First-principles data

Compound & Space group & Functional & Result \\
\hline
monoclinic CsScInTe$_{3}$ & P2$_{1}$/m, monoclinic & r2SCAN+rVV10 & electrons per atom (filled shells, In 5p) 1.8; electrons per atom (filled shells, Te 5s) 1.8; band centre from the Fermi level (filled shells, Te 5s) -10.60 eV; electrons per atom (filled shells, Te 5p) 4.6; band centre from the Fermi level (filled shells, Te 5p) -2.01 eV \\
Cs2NaNpCl6 & I4/m & r2SCAN+rVV10 & hole mass (in the ab plane) 32 m_e; hole mass (along c) 29 m_e \\
angelellite (Fe$_{4}$O$_{3}$(AsO$_{4}$)$_{2}$) & P-1, triclinic & r2SCAN+U & elastic constant (C45) 4.6 GPa; elastic constant (C46) -5.0 GPa; elastic constant (C56) 5.3 GPa \\
tetragonal CuCoCrO$_{4}$ & P4$_{1}$22, tetragonal & r2SCAN+U shifted to the HSE06 gap & calculated onset above band gap 0.06 eV; onset of direct absorption at 10 per μm 2.33 eV; direct absorption at 589 nm 0.00 per μm; efficiency of an ideal solar cell 0.5 μm thick by direct absorption 16.9 % \\
Zr2Rh3Pd3 & Pmmm & DFT (r2SCAN) & mean Bader basin volume (Zr) 12.1 Å³; mean Bader basin volume (Rh) 16.9 Å³; mean Bader basin volume (Pd) 16.6 Å³ \\
TlFePaO5 & P-1 & r2SCAN+U & electron density of states mass 2.1 m_e; effective density of conduction states at 300 K 7.8e+19 per cm³; distance to the next conduction band of its spin 1.92 eV; hole mass 5.9 m_e; hole density of states mass 9.4 m_e; effective density of valence states at 300 K 7.3e+20 per cm³ \\
monoclinic P$_{2}$H & C2/m, monoclinic & r2SCAN+rVV10 & gap slope with pressure -260 meV/GPa; calculated gap slope with log volume 3.76 eV; calculated least direct gap slope with log volume 4.06 eV; hydrostatic bulk modulus 14.4 GPa \\
tetragonal Cs$_{2}$RbNpF$_{8}$ & I-4m2, tetragonal & DFT (r2SCAN) & nearest neighbours (Np–F) 2.19 Å; nearest neighbours (Rb–F) 2.91 Å; nearest neighbours (Cs–F) 2.95 Å \\